Calculated properties

formula, space group, system, functional, remark, surface energy [J/m2]
Al4SiO8 (001), C2/m, 22.1 Å film, RPBE, doubtful: it includes the strain energy of another functional's geometry, 1.4